[PBEsol] Sr4AsBr5 in C2/m: me* = 0.48 m0